{"compound": "clean 2×1 Si(001) with all top-layer sites occupied by arsenic", "system": "neutral Pb atom on Si's site, A = 2.36 nm² per surface cell", "method": "HSE06-D3(BJ)//r2SCAN+rVV10", "remark": "r2SCAN+rVV10 missed its lab check", "layer-9-to-layer-2 segregation energy, negative values favour segregation [eV]": -0.57, "E_seg(9→3), inter-row site, negative = favourable [eV]": -0.47, "segregation energy to the 4th atomic layer from the 9th, between the dimer rows (negative = energetically favored) [eV]": -0.34, "segregation energy from the ninth to the fourth atomic layer (under a dimer row), negative if favourable [eV]": 0.27, "energy change on moving the atom from the ninth to the sixth layer [eV]": -0.02}
{"compound": "clean 2×1 Si(001) with all top-layer sites occupied by phosphorus", "system": "neutral N atom on Si's site, A = 2.36 nm² per surface cell", "method": "rev-vdW-DF2//r2SCAN+rVV10", "remark": "r2SCAN+rVV10 missed its lab check; includes a rearrangement of the surface; the dopant has lost some of that site's bonds", "layer-9-to-layer-2 segregation energy, negative values favour segregation [eV]": -0.04, "E_seg(9→3), inter-row site, negative = favourable [eV]": 0.31}